Calculated properties

CdGaSbS in R3m, -2.4% biaxial strain in the (11-20) plane by HSE06 → average volume per atom 26 A^3/atom
tetragonal TaAgGa<sub>2</sub> in #123 by optB86b-vdW → average volume per atom 16 A^3/atom
triclinic Ag<sub>2</sub>TlGaSSe<sub>3</sub> in #1 by r2SCANh → average volume per atom 26 A^3/atom
monoclinic Ba<sub>2</sub>AlTe<sub>4</sub> in #11 by r2SCAN → average volume per atom 37 A^3/atom
tetragonal PdNiSi in #129 by BEEF-vdW → average volume per atom 13 A^3/atom
SnGe2 in P-3m1, -1% biaxial strain in the (0001) plane by BEEF-vdW → average volume per atom 28 A^3/atom
tetragonal TiTaGe<sub>2</sub>As<sub>2</sub> in #99 by r2SCAN → average volume per atom 17 A^3/atom
AgTlGeCl6 in P312 by BLYP → average volume per atom 32 A^3/atom